{"compound": "an antiparallel bilayer of MgCl2 on PtSe2 in AbC AcB stacking", "system": "sites lettered from the bottom, anions in capitals, strained to a common lattice", "method": "optB86b-vdW", "remark": "not checked against measurements", "E_VBM − E_vac (top side) [eV]": -5.552, "conduction band minimum relative to the top vacuum level [eV]": -4.252}
{"compound": "bilayer of GaSe-type Ga2SSe (S-Ga-Ga-Se from the bottom) on SnS2 in AbC AbbA stacking", "system": "sites labeled bottom to top, uppercase for anions and lowercase for cations, strained to the same lattice parameter", "method": "rev-vdW-DF2 with spin-orbit coupling", "remark": "not checked against measurements", "valence band maximum with respect to the top-side vacuum level, at 0.21 of the Γ→K distance [eV]": -5.955, "share of the VBM partial charge density in layer 1 from the bottom [%]": 12, "share of the VBM partial charge density in layer 2 from the bottom [%]": 88, "energy of the conduction band bottom at M with the top-side vacuum level set to zero [eV]": -5.141, "layer-projected weight of the conduction band minimum (CBM) on layer 1 from the bottom [%]": 96, "layer-projected weight of the conduction band minimum (CBM) on layer 2 from the bottom [%]": 4}
{"compound": "antiparallel MgCl2/GaS heterobilayer with AbbA BaC stacking (MgCl2 on top)", "system": "sites labeled bottom to top, uppercase for anions and lowercase for cations, strained to the same lattice parameter", "method": "r2SCAN+rVV10", "remark": "not checked against measurements", "valence band maximum with respect to the top-side vacuum level, at 0.25 of the Γ→K distance [eV]": -6.360, "share of the VBM partial charge density in layer 1 from the bottom [%]": 98, "share of the VBM partial charge density in layer 2 from the bottom [%]": 2, "energy of the conduction band bottom at M with the top-side vacuum level set to zero [eV]": -3.633, "layer-projected weight of the conduction band minimum (CBM) on layer 1 from the bottom [%]": 100, "layer-projected weight of the conduction band minimum (CBM) on layer 2 from the bottom [%]": 0.00}
{"compound": "In2SeTe2 monolayer, α-In2Se3 structure, selenium-indium-tellurium-indium-tellurium from the bottom", "system": "polar form: fourfold metal down, structure: reversed, fourfold metal up, lattice of the polar form", "method": "HSE06 on r2SCAN+rVV10 geometries", "remark": "not checked against measurements", "valence-band maximum (VBM) aligned to the vacuum above the slab (at a fraction 0.09 of the Γ→M line) [eV]": -4.946, "zone-center conduction-band minimum (CBM) measured from the upper-surface vacuum level [eV]": -3.655}
{"compound": "4-layer stack of WSi2N4 in AbBcBbA CaAbAaC AbBcBbA BcCaCcB stacking", "system": "stacking notation starts at the bottom, capitals mark anions", "method": "HSE06 on r2SCAN+rVV10 geometries", "remark": "not checked against measurements", "VBM at Γ relative to the vacuum level above [eV]": -5.274, "share of the VBM partial charge density in layer 1 from the bottom [%]": 6, "share of the VBM partial charge density in layer 2 from the bottom [%]": 87, "share of the VBM partial charge density in layer 3 from the bottom [%]": 7, "share of the VBM partial charge density in layer 4 from the bottom [%]": 0.00, "conduction band edge at K with respect to the vacuum level above the slab [eV]": -2.825}
{"compound": "bilayer of GaSe-type GaInS2 (S-In-Ga-S from the bottom) on PtSe2 in AbC BaaB stacking", "system": "sites labeled bottom to top, uppercase for anions and lowercase for cations, strained to the same lattice parameter", "method": "optB86b-vdW", "remark": "not checked against measurements", "E_VBM − E_vac (top side) [eV]": -5.418, "conduction band minimum relative to the top vacuum level [eV]": -4.303}
{"compound": "bilayer of H-WSeTe (Te-W-Se from the bottom) on H-WSeTe (Se-W-Te from the bottom) in AbA BcB stacking", "system": "stacking notation starts at the bottom, capitals mark anions", "method": "r2SCAN+rVV10", "remark": "not checked against measurements", "absolute K-point VBM position (referenced to the vacuum above) [eV]": -5.524, "share of the VBM partial charge density in layer 1 from the bottom [%]": 1, "share of the VBM partial charge density in layer 2 from the bottom [%]": 99, "CBM energy at 0.58 of the distance from Γ to K, referenced to the top-surface vacuum level [eV]": -4.097, "layer-projected weight of the conduction band minimum (CBM) on layer 1 from the bottom [%]": 58, "layer-projected weight of the conduction band minimum (CBM) on layer 2 from the bottom [%]": 42}
{"compound": "a bilayer of α-In2Se3-type In2Te3 (fourfold side down) on α-In2Se3-type In2Te3 (fourfold side up) in AcBbA CbBaC stacking", "system": "sites lettered from the bottom, anions in capitals", "method": "optB86b-vdW", "remark": "not checked against measurements", "E_VBM − E_vac (top side) [eV]": -5.590, "conduction band minimum relative to the top vacuum level [eV]": -5.202}
{"compound": "bilayer of BiTeI (Te-Bi-I from the bottom) on BiTeI (I-Bi-Te from the bottom) in AcB CbA stacking", "system": "stacking notation starts at the bottom, capitals mark anions", "method": "DFT (LDA)", "remark": "not checked against measurements", "E_VBM − E_vac (top side) [eV]": -5.565, "conduction band minimum relative to the top vacuum level [eV]": -4.487}
{"compound": "boron phosphide stacked AbA Ba on MoSSe whose S, Mo and Se planes run from the bottom up", "system": "sites labeled bottom to top, uppercase for anions and lowercase for cations, strained to the same lattice parameter", "method": "rev-vdW-DF2", "remark": "not checked against measurements", "E_VBM − E_vac (top side) [eV]": -5.350, "conduction band minimum relative to the top vacuum level [eV]": -4.394}
{"compound": "a 6-layer stack of WS2 in AbA BcB CaC AbA BcB AbA stacking", "system": "sites lettered from the bottom, anions in capitals", "method": "DFT (LDA)", "remark": "not checked against measurements", "E_VBM − E_vac (top side) [eV]": -5.257, "conduction band minimum relative to the top vacuum level [eV]": -4.424}
{"compound": "bilayer of CdI2-type ZnBr2 on SnSe2 in parallel AbC AbC stacking (sites lettered from the bottom)", "system": "sites labeled bottom to top, uppercase for anions and lowercase for cations, strained to the same lattice parameter", "method": "HSE06 on r2SCAN+rVV10 geometries", "remark": "not checked against measurements", "valence-band maximum (VBM) aligned to the vacuum above the slab (at a fraction 0.24 of the Γ→M line) [eV]": -6.366, "share of the VBM partial charge density in layer 1 from the bottom [%]": 100, "share of the VBM partial charge density in layer 2 from the bottom [%]": 0.00, "energy of the conduction band bottom at M with the top-side vacuum level set to zero [eV]": -4.922, "layer-projected weight of the conduction band minimum (CBM) on layer 1 from the bottom [%]": 98, "layer-projected weight of the conduction band minimum (CBM) on layer 2 from the bottom [%]": 2}